First-principles data

InGaS2 [P-3m1], sheet, 2 layers
functional: PBEsol+D3
electron affinity: 4.46 eV

AuCuSn6Zr10 [No. 162]
functional: PET-OMat-S (machine-learned potential)
volume: 21.6 Å³/atom

ordered ZnS0.8Te0.2 [No. 119]
functional: HSE06
computed widest gap near the Fermi level: 2.120 eV
computed gap between filled and empty levels: 2.120 eV

LuNbO4 [No. 4]
functional: PBEsol
remark: doubtful: it includes the strain energy of another functional's geometry
formation energy: -3.20 eV/atom

hcp Li(0001) surface [No. 194], 7.6 Å film
functional: PBE
mean distance to the nearest neighbour: 2.984 Å
distance between the film's outermost nuclei: 4.830 Å
shortest distance between two atoms: 2.984 Å

SnSi2CGe2 [Cm]
functional: r2SCAN
mean distance from Sn to its 2 nearest neighbours: 2.313 Å

m-HfO2(001) surface, 5.2 Å film
functional: HSE06@PBE
ionization energy: 8.38 eV

ordered TiPtSi0.5Ge0.5 [No. 115]
functional: r2SCANh
remark: doubtful: it includes the strain energy of another functional's geometry
energy of mixing from TiPtGe and TiPtSi in the F-43m structure: -0.949 meV/atom

NbO4Y(001) surface [No. 13], 10.5 Å film
functional: MACE-MPA-0+D3(BJ) (machine-learned potential)
surface energy: 1.15 J/m2

RuSc, (110)-oriented film, about 9 Å thick, with Hf for the outermost Sc
functional: PBE+SOC
work function: 4.26 eV

Ge [No. 206]
functional: r2SCAN
lattice constant a: 6.965 Å
measured: a = 6.932 Å (BC8, 298 K, metastable, recovered from high pressure, powder X-ray diffraction)

ordered Hf0.5Ti0.5Br4 [No. 3]
functional: PBE+D3(BJ)
density: 4.673 g/cm³
mean distance to the nearest neighbour: 2.483 Å
lattice constant a: 6.397 Å
lattice constant b: 7.696 Å
lattice constant c: 6.568 Å
β of the conventional cell: 107.9 °

GeSi7 [R3], Sb substituting for Ge, 1 in 4
functional: r2SCAN
substitution energy: 0.65 eV

ZrGeO4 [Cmmm], (010) surface, 13.4 Å film
functional: rigid-ion Morse (force field)
surface energy: 2.14 J/m2

NbO5Ta [No. 38]
functional: LDA
volume: 13.5 Å³/atom

CoNiSi4 [No. 166], Ru_Co, 1 in 4
functional: PBE
remark: doubtful: it includes the strain energy of another functional's geometry
substitution energy: 0.81 eV

ScSi4Sr(100) surface [No. 119], 8.4 Å film
functional: r2SCAN
surface energy: 0.75 J/m2

CHf2O(10-10) surface [No. 166], 5.6 Å film
functional: PBE
remark: doubtful: it includes the strain energy of another functional's geometry
surface energy: 2.55 J/m2

Ti3SiO8 [Immm]
functional: PBE0
computed band gap: 3.92 eV

ordered Ta0.5Nb0.5Ru [No. 123]
functional: PBEsol
elastic constant C13: 191.0 GPa
elastic constant C33: 353.9 GPa
elastic constant C44: 82.18 GPa
Poisson's ratio (Hill average): 0.339
longitudinal speed of sound in a polycrystal: 5.474 km/s
transverse speed of sound in a polycrystal: 2.702 km/s

AuCuHf4 [No. 12]
functional: PET-OMAD-S (machine-learned potential)
bulk modulus: 126 GPa

Sn3S2Se4 [P3m1], Br substituting for Se (site 4 of 4), 1 in 16
functional: optB88-vdW
remark: doubtful: it includes the strain energy of another functional's geometry
substitution energy: -0.81 eV

In4S3 [No. 58]
functional: r2SCAN+D4
volume: 25.6 Å³/atom

CoHfNiSi2(100) surface [No. 119], 3.7 Å film
functional: PBEsol
mean distance to the nearest neighbour: 2.242 Å
distance between the film's outermost nuclei: 2.995 Å
shortest distance between two atoms: 2.191 Å